Compound	Space group	System	Theory	Result
TiNb2Si6	C222, orthorhombic	-	PBEsol	elastic Debye temperature 707.4 K
Hf2N2O	I4/mmm	As substituting for O, 1 in 5	revPBE0	net spin moment of the cell 1 μB; largest spin moment on one atom 0.361 μB